Simulation summary

With DD-PBE0 on HSE06 geometries, we obtain for a complex of a vacancy on the O sublattice and Y replacing Hf in monoclinic hafnium dioxide (space group P2_1/c) (charge 0, spin 1/2, on the O site with 3 Hf at a mean 2.08 Å, about C1 symmetry, nucleus: O with 3 Hf at 2.05 to 2.11 Å, 2.11 Å from the atom with the most spin) an isotropic hyperfine parameter a for ¹⁷O of -5.49 MHz, a ¹⁷O dipolar hyperfine coupling T (A∥ = a_iso + 2T) of -3.24 MHz and a N↑ − N↓ in the atom's Voronoi cell of 0.050 electrons.

Calculations on an Au interstitial defect in low quartz (silicon(IV) oxide) (charge 0, spin 1/2, about C1 symmetry, nucleus: O with 2 Si at 1.61 to 1.71 Å, 2.51 Å from the atom with the most spin) with HSE06 (remark: this charge is never the stable one) yield an isotropic hyperfine parameter a for ¹⁷O of -86.1 MHz, a ¹⁷O dipolar hyperfine coupling T (A∥ = a_iso + 2T) of -24.2 MHz, a ¹⁷O quadrupole coupling constant of -4.77 MHz, a η of 0.55, a N↑ − N↓ in the atom's Voronoi cell of 0.148 electrons and a PAW-sphere s spin population of the atom of 0.010 electrons.

With PBEsol on HSE06 geometries, we obtain for a vacancy on the O sublattice in hexagonal lanthanum(III) oxide (charge -1, spin 1/2, on the O site with 6 La at a mean 2.73 Å, about C3v symmetry, nucleus: O with 4 La at 2.31 to 2.42 Å, 2.42 Å from the atom with the most spin, mean of 3 alike) (remark: this charge is never the stable one; the defect's images may have set the spin's place) an isotropic hyperfine parameter a for ¹⁷O of -0.23 MHz, a ¹⁷O dipolar hyperfine coupling T (A∥ = a_iso + 2T) of -2.58 MHz, a ¹⁷O quadrupole coupling constant of 0.91 MHz and a N↑ − N↓ in the atom's Voronoi cell of 0.058 electrons.

Calculations on a complex of a H interstitial defect and a vacancy on the Al sublattice in alpha-aluminium oxide (charge 0, spin 1, about C1 symmetry, nucleus: O with 4 Al at 1.87 to 2.01 Å, 2.5 Å from the atom with the most spin) with r2SCAN on HSE06 geometries (remark: the ground state is unsure; in a test radical the isotropic part was over 25% off the all-electron value) yield an isotropic hyperfine parameter a for ¹⁷O of -10.5 MHz and a ¹⁷O dipolar hyperfine coupling T (A∥ = a_iso + 2T) of -10.5 MHz.

Calculations on a complex of a native O interstitial and Hf replacing In in indium gallium zinc oxide (InGaZnO4) (space group P2/m) (Ga and Zn ordered in rows, charge +2, spin 1/2, on the In site with 6 O at a mean 2.19 Å, about Cs symmetry, nucleus: O with 1 O at 1.32 Å, 1 Ga at 2.22 Å and 1 Hf at 2.30 Å, part of the defect and with the most spin) with r2SCAN on HSE06 geometries (remark: in a test radical the isotropic part was over 25% off the all-electron value) yield an isotropic hyperfine parameter a for ¹⁷O of -62.6 MHz and a ¹⁷O dipolar hyperfine coupling T (A∥ = a_iso + 2T) of -83.0 MHz.